Computed values

According to r2SCAN+rVV10, HfO₂ (polar orthorhombic Pca2₁) doped with La on 12.5% of the cation sublattice and charge-balanced by vacancies on 3.12% of O sites ((001) film, +2% epitaxial strain, one Hf₂₈La₄O₆₂ SQS supercell) (remark: the polar phase is strongly distorted) has an effective coordination number (ECN) of La of 7.1, an average bond distance of La to its bonded neighbors of 2.442 Å, an effective coordination number (ECN) of Hf of 6.3, an average bond distance of Hf to its bonded neighbors of 2.132 Å, an effective coordination number (ECN) of O of 3.1 and an average bond distance of O to its bonded neighbors of 2.146 Å.

At the r2SCAN+rVV10 level, the reaction Cl(g) → Cl(surface) on Rh(100) + 10.5 Cl/nm² (adsorbed on the bare surface) (1.15 nm² slab cell) (remark: this method missed its lab check; its electronic state is in doubt; r2SCAN+rVV10's magnetism here may be an artefact) shows an average reaction energy from zero to this coverage of -3.35 eV.

At the harmonic transition-state theory on rev-vdW-DF2 level, the reaction AlH(CH3)I* → Al(CH3)I* + H* on Al/Cu-terminated θ-CuAl2(101) (remark: this method missed its lab check on barriers) shows a log10(k1/s⁻¹), forward step, T = 200 °C of 11.1, a log10(k1/s⁻¹), forward step, T = 300 °C of 11.6, a log10(k1/s⁻¹), forward step, T = 400 °C of 11.9, a log10 of the site-normalized backward rate constant in s⁻¹ at unit coverages, 300 °C of 10.3 and a common logarithm of the reaction probability per molecule striking the surface from the gas at 300 °C of 0.0.

At the RPBE//r2SCAN+rVV10 level, the reaction Ga(acnac)2* + F* + Hacnac(g) → Ga(acnac)3* + HF(g) (acnac = 4-iminopent-2-en-2-olate) at a top Ga atom (originally bonded to 3 F and 2 O) on fluorinated β-Ga2O3(010), with 11.6 F per nm² (1.37 nm² cell) (remark: not checked against measurements; a state may be metastable; the surface is metastable, as it has a lower form) shows an energy change on ligand uptake of 0.38 eV.

According to HISS + one-dimensional multiphonon theory with HSE06 coupling, Sn replacing P (Sn_P) in zinc-blende gallium phosphide (F4̄3m, #216) (spin state with total moment 1 μB for defect charge 0 and 0 μB for defect charge -1) (remark: from an extrapolated curve; other routes probably dominate; such values missed their lab check badly, and real capture can be far faster) has a direct NMP hole capture cross section, 300 K, charge state -1 of 6.3e-16 cm².

At the r2SCAN+rVV10 level, (2×1)-reconstructed Si(100) with one Br on every dimer atom after Br→F exchange of 6.8 per nm² (1.18 nm² slab cell) shows a N_broken (back bonds, per cell) of 0.

According to r2SCAN+rVV10, the reaction CH3* + H* → CH4(g) (recombinative desorption) at facing atoms of two dimer rows (Si-CH3 and Ge-H) on silicon (001)-2x1 passivated with hydrogen except at the sites involved (A_cell = 2.36 nm²) has a surface-normal dipole of the simulation cell at the TS minus that of the surface before reaction (positive outwards) of 0.03 e Å, a TS partial charge on the reacting Ge atom (Hirshfeld partitioning) of 0.03 e, a TS partial charge on the reacting Si atom (Hirshfeld partitioning) of 0.07 e, a TS partial charge on the reacting H atom (Hirshfeld partitioning) of -0.01 e, a TS partial charge on the reacting C atom (Hirshfeld partitioning) of -0.13 e and a net change over the step in the simulation cell's out-of-plane dipole (positive outwards, initial surface to final surface, any gas-phase product removed) of -0.13 e Å.

At the PBEsol ΔSCF on r2SCAN+rVV10 geometries level, a C atom (in C2H3O2, which has no bond to the surface; bonded to 3 H and C) of reacted acetic acid (split into C2H3O2 (with no bond to the surface) and H (on N)) on GaN(0001), with NH2 on three in four of the top Ga atoms and NH3 on the rest (coverage 0.95 per nm²) (remark: its lab check passed, but had no case like this; the slab has an unscreened polarization field; the slab's own field lowers the top's lines by roughly 0.2 eV against the substrate's; other products may be lower) shows a BE(C 1s) relative to E_vac of the surface prior to adsorption (single-line experimental calibration) of 288.89 eV.

At the DFT-PBEsol level, Si diffusion along the coincidence interface of Cu(111) with N-terminated TiN(111) (matched at 4:3 surface cells, rotated by 30°, TiN strained by -2.4% and -2.4%) (remark: the same calculation in r2SCAN missed its lab check; an idealized interface) shows a ΔE_sub of Si relative to the most stable Si state there of 0.00 eV and a ΔE(Si_Cu–V_Cu) vs. the lowest-energy Si configuration there of 0.38 eV.

At the PBEsol (partly with r2SCAN force constants) + T-matrix and Boltzmann transport level, As replacing Si (As_Si) in beta-silicon nitride (q = -3, As relaxed into a vacancy–As_i-like complex, phonon–electron scattering omitted, n_def = 1 × 10^20 cm^-3, directional avg.) (remark: the same calculation in r2SCAN missed its lab check on dopants that give free carriers; the defect's scattering is probably a little low; this method makes the pure crystal's conductivity far too high; a defect's relative effect may be much too large) shows a phonon thermal conductivity degradation (T = 300 K) of 70 %.

At the HSE06-D3(BJ)//r2SCAN+rVV10 level, the etch step (*C)3CH + HCl(g) → (*C)3CCl + H2(g) (HCl replacing H) on diamond(111) bearing one H atom on each of its top C atoms (A_cell = 0.88 nm²) (remark: its k-points omit Γ, so the gap may be too wide) shows a computed initial thin-slab band gap including surface states of 3.75 eV, a slab HOMO energy vs. vacuum before the reaction step of -4.41 eV, an E_LUMO (slab, before reaction, vs. vacuum) of -0.66 eV, a computed band gap Eg of the thin slab after reaction (surface states included, any gas-phase product removed) of 3.83 eV, an E_HOMO − E_vac of the slab (after the step, any gaseous product desorbed) of -4.87 eV and a lowest unoccupied eigenvalue of the reacted slab, referenced to the vacuum level, with no gas-phase products present of -1.04 eV.

At the harmonic transition-state theory on optB88-vdW//rev-vdW-DF2 level, the reaction Hf(N(CH3)2)3(Cp)* → Hf(N(CH3)2)2(Cp)* + N(CH3)2* on Hf/N-terminated HfN(100) (remark: the same calculation in rev-vdW-DF2 missed its lab check on barriers; only an estimate, as no saddle converged) shows a log10(k1/s⁻¹), forward step, T = 200 °C of 12.1, a log10(k1/s⁻¹), forward step, T = 300 °C of 12.1, a log10(k1/s⁻¹), forward step, T = 400 °C of 12.1, a log10 of the site-normalized backward rate constant in s⁻¹ at unit coverages, 300 °C of 0.9 and a common logarithm of the reaction probability per molecule striking the surface from the gas at 300 °C of 0.0.

At the HISS level, a near-interface C dangling bond backed by three Si, SiO₂ on the polar faces of 4H-SiC, model 2 (0.8 Å into the 4H-SiC from interface 2, the C face, (000-1), of 4H-SiC against SiO2, total charge 0, reaction: C• + H2 → C-H + H) (remark: one path at one site in one model; the same calculation in HSE06 missed its lab check) shows an ETS relative to neutral DB + H₂(g) of 1.02 eV, an energy of the reaction-path end point relative to the neutral dangling bond and H₂ at infinite separation of 0.69 eV and a reaction energy for infinitely separated reactants and products of 0.11 eV.

At the DFT-r2SCAN level, an In atom (bonded to 5 O and 1 H; to 6 O without the defect; 2.02 Å from the defect) at an O vacancy holding one H (charge -1; as H on metal; the missing O was bonded to 1 In, 1 Ga and 1 Zn; nearest metals Ga at 1.7 Å, In at 2.0 Å, Zn at 2.2 Å, Ga at 3.2 Å and Ga at 3.7 Å) in In-Ga-Zn oxide (amorphous, 1:4:1 metal atomic ratio) (remark: such values missed their lab check, which had only other elements; a learned potential made the glass; metals trap two of the electrons, and in HSE06 such forms are almost never as stable as charge +1) shows a nuclear quadrupole interaction constant C_Q(¹¹⁵In) of -185 MHz and an asymmetry parameter η of the electric field gradient tensor of 0.36.

At the LAK on r2SCAN geometries level, a Ga atom (bonded to 5 O; 2.48 Å from the defect) at an O vacancy holding two H (charge +2; as one H on metal and a hydroxyl; the missing O was bonded to 3 Ga; nearest metals Ga at 1.9 Å, Ga at 2.0 Å, Ga at 2.1 Å, Zn at 3.0 Å and Ga at 3.1 Å) in amorphous GaZnO_x (Ga/Zn = 5/1) (remark: such values missed their lab check; a learned potential made the glass) shows a ⁷¹Ga quadrupole coupling C_Q (eQV_zz/h) of 15.1 MHz.

According to r2SCAN-D4//ωB97X-D3(BJ), the gas-phase dissociative electron attachment e⁻ + Mg(NHMe)(NEtMe) → Mg(NHMe)⁻ + NEtMe (remark: not checked against measurements) has a 0 K thermochemical limit for the reaction of 1.71 eV.

According to ωB97M-V//ωB97X-D3(BJ), gaseous SbMe2(OiPr) (name: isopropoxodimethylantimony) (remark: the ion is at best metastable) has a Sb 5p character of the excess-electron orbital in the relaxed anion of 69 %, an O 2p character of the excess-electron orbital in the relaxed anion of 11 %, a H 1s character of the excess-electron orbital in the relaxed anion of 4 %, a proportion of the additional electron's orbital in the relaxed negative ion not described by the free atoms' occupied shells of 10 % and a root-mean-square radius of the excess electron's orbital at the optimized anion geometry of 2.4 Å.

At the HSE06 on r2SCAN+rVV10 geometries level, 6-layer WSe₂ in the AbA/BcB/AbA/BcB/CaC/AbA stacking order (stacking sequence read from the bottom up, capital letters denote anions) (remark: not checked against measurements) shows a layer 5 contribution to the CBM (layers counted from the bottom) of 8 % and a layer 6 contribution to the CBM (layers counted from the bottom) of 2 %.

At the DFT-r2SCAN level, Na migration by the vacancy mechanism in Nb4N3 (I4/mmm) (on Nb's site, paired with a vacancy of Nb) (remark: not checked against measurements) shows a vacancy–solute binding energy, positive for attraction of 0.03 eV.

According to PBEsol + harmonic transition-state theory on rescaled r2SCAN geometries and vibrations, I migration by the interstitial mechanism in TaC (Fm-3m) (at rest I takes a site of C and pushes that atom out, under 1 bar each of HI and H2, as if the solution stayed dilute and no compound formed) (remark: not checked against measurements; the small cell strains the interstitial, raising its energy; the small cell strains the saddle, raising its energy; a lower path may have been missed) has a base-10 logarithm of the permeability in atoms per meter per second at 100 °C of -242.4, a base-10 logarithm of the permeability in atoms per meter per second at 400 °C of -126.9 and a base-10 logarithm of the permeability in atoms per meter per second at 800 °C of -73.2.

According to r2SCAN+rVV10, a surface Cu atom (bonded to 7 Cu, and to Cl of the adsorbate; 0.1 Å above the adsorbate-free surface's top heavy atom; one of 2 alike) beside the adsorbed product of the step MoO2Cl2 → MoO2Cl* + Cl* on bare Cu(110) (coverage 0.93 per nm²) (remark: not fully relaxed in its magnetic state; the product may have lower forms) has a minimum Cu–Cu bond length of 2.48 Å, an upper end of the Cu–Cu bond-length range of 2.57 Å and a distance from surface Cu to the bonded Cl atom of the adsorbate of 2.24 Å.

According to r2SCAN-D4/SMD//B3LYP-D4, the reaction in which H₃PO₄ cleaves the Ti–N bond of Ti(OH)₃-NH₂, a model fragment of an oxidised titanium nitride surface, in an aqueous medium (3 extra explicit H2O, [etchant] = 1 M, incoming ligand coordinates to the metal first) (remark: this method missed its lab check; the metal has fewer neighbors than in many solids, so may react far more easily than its film; the metal may hold too few waters; ωB97M-V's barriers on metals are below measured ones) has a Gibbs free energy barrier at 25 °C (largest rise from the reactants or any preceding minimum) of 45.8 kJ mol⁻¹ and a lg(k/s⁻¹) per bond from Eyring theory at 25 °C and c(etchant) = 1 mol/L of 4.8.

At the r2SCAN+rVV10 level, the etch step CH2F2(g) → CH2F (on 1 La and 1 O) + F (on 3 La), with the surface's La-O formed (CH2F2 breaking its C-F bond) on bare hex-La₂O₃(0001) (A_cell = 1.20 nm²) shows a fluorine–carbon separation in the transition state for the bond that breaks of 1.94 Å and a lower limit for the imaginary reaction-coordinate frequency of the activated complex of 624 cm-1.

At the PBE0-D3(BJ)//ωB97X-D3(BJ) level, the gas-phase dissociative ionization e⁻ + AsMe2(OSiMe3) → AsMe2 + OSiMe3⁺ (rearranged) + 2 e⁻ (remark: not checked against measurements) shows a 0 K thermochemical limit for the reaction of 9.64 eV.

At the ωB97M-V/C-PCM//B3LYP-D4 level, the Si-N cleavage reaction in silicon nitride wet etching by aqueous HF₂⁻ (model cluster SiF₃-N(SiH₃)₂) (plus 6 explicit H2O, etchant conc. 1 M, proceeding associatively) (remark: this method missed its lab check) shows a Gibbs free energy of the fourth transition state (Si-N bond cleavage) relative to the separated reactants at 25 °C of -44.6 kJ mol⁻¹ and a Gibbs free energy of the product complex relative to the separated reactants at 25 °C of -55.7 kJ mol⁻¹.

At the DFT-HSE06 level, a pair made of N replacing O and Zn replacing Al (N_O–Zn_Al) in corundum (aluminum oxide) (charge +1, spin 1/2, about C1 symmetry, nucleus: O with 3 Al at 1.83 to 1.94 Å and 1 Zn at 2.01 Å, 2.99 Å from the atom with the most spin) (remark: this charge is never the stable one) shows a smallest-magnitude principal value of the ¹⁷O hyperfine tensor of -3.84 MHz, a ¹⁷O principal hyperfine coupling constant (middle by magnitude) of -3.92 MHz, a largest-magnitude principal value of the ¹⁷O hyperfine tensor of -17.9 MHz and a core spin-polarisation contribution to A_iso(¹⁷O) of 3.58 MHz.

According to r2SCAN on HSE06 geometries, a pair made of Ca replacing Al and interstitial H (Ca_Al–Hᵢ) in 2H-aluminum nitride (charge -1, spin 1/2, about Cs symmetry, nucleus: Al with 4 N at 1.88 to 1.90 Å, 4.02 Å from the atom with the most spin) (remark: this charge is never the stable one; the isotropic part lacks core polarization) has a ²⁷Al isotropic hyperfine coupling constant of 25.5 MHz and a ²⁷Al anisotropic hyperfine constant b (A∥ = a + 2b) of 2.23 MHz.

At the B3LYP-D4/C-PCM level, SiH₂(GeH₃)-H + H₂O₂ + HF in water, oxidation at the Si-H bond (cluster model of SiGe) (3 extra explicit H2O, preassociated etchant at 1 mol/L, multistep oxidation) (remark: this method missed its lab check) shows a Gibbs free energy rise ΔG (25 °C, between the two barrier-defining points of ωB97M-V) of 129.5 kJ mol⁻¹.

At the DFT-r2SCAN level, a pair made of Mg replacing In and a missing O atom (Mg_In–V_O) in cubic indium(III) oxide (In site, CN = 6 (O), d_avg = 2.19 Å, M = 1 μB (q = +2), 0 μB (q = +1), metastable at q = +1) (remark: one charge would lose its carrier to a band; depends on the cell's size) shows a ΔQ in the one-dimensional configuration coordinate diagram (+2/+1) of 0.94 amu^½ Å and a largest single-atom relaxation between charge states +2 and +1 of 0.06 Å.

At the r2SCAN+rVV10 level, the band of the skeletal bend at CH bonded to two C and Ru (mixed with the bend of CH bonded to two C and Ru; skeletal bend at Ru bonded to five C and two O; the higher in wavenumber of 2 such; one mode per cell) at the reacting site before the step O-Ru(C5H5)* + H2O → O-Ru(OH)* + CpH (earlier: RuCp2 binds at O-H and loses Cp as CpH) on α-cristobalite SiO2(101) with 4.9 single silanols per nm² (1.6 nm² cell) (remark: such values missed their lab check in r2SCAN+rVV10) shows a harmonic vibrational wavenumber ν̃ of 824 cm-1.

According to PBE0-D3(BJ)//ωB97X-D3(BJ), gas-phase oxidative addition of H₂S at Rh(C₂H₄)(acac) to form RhH(C₂H₄)(acac)(SH) (acac: acetylacetonate) (remark: the same calculation in ωB97M-V missed its lab check on activation energies) has an enthalpy of the singlet transition state relative to the separated reactants at 298 K of -108.8 kJ mol⁻¹.

According to LAK ΔSCF on r2SCAN geometries, the metal atom (of those within 4 Å) whose 1s level changes most at an O vacancy (charge +2) in In-Ga-Zn oxide (amorphous, 4:1:1 metal atomic ratio) (remark: not checked against measurements; a learned potential made the glass; some sites include a lasting rearrangement of the glass) has a 1σ width of the Zn 2p core-level shift (CLS) distribution for the 7 sites where that species is Zn of 0.21 eV.